Computed values

Calculations on CrGaCuO₄ (P4₁22, No. 91) with r²SCAN+U yield an E_f of -1.83 eV per atom.

With r2SCAN, we obtain for NaCl-type AmP an imaginary dielectric function ε_2 (interband only) at 0.5 eV of 20, an imaginary dielectric function ε_2 (interband only) at 0.75 eV of 14, an imaginary dielectric function ε_2 (interband only) at 1 eV of 7.3, an imaginary dielectric function ε_2 (interband only) at 1.25 eV of 6.2, an imaginary dielectric function ε_2 (interband only) at 1.5 eV of 7.6 and an imaginary dielectric function ε_2 (interband only) at 2 eV of 8.3.